Formula & Space group & Theory & Theoretical layer band gap [eV] \\
\hline
IrSBr & Pmmn, no. 59 & hybrid DFT (HSE06) & 1.33 \\
Sc2CF2 & R-3m, no. 166 & hybrid DFT (HSE06) & 1.89 \\
CaCdSbI & R-3m, no. 166 & hybrid DFT (HSE06) & 1.42 \\
MgIrCl6 & C2, no. 5 & hybrid DFT (HSE06) & 1.30 \\